At the r2SCAN+rVV10 level, the etch step *Ti + *NH2 + HBr(g) → *Ti-Br + NH3(g) (HBr turning NH2 into NH3; once the site has reacted with 2 HBr) on TiN(100) at zero adsorbate coverage (cell area 1.16 nm²) shows a Ti-Br distance in the product between the atoms that were meant to bond of 3.93 Å.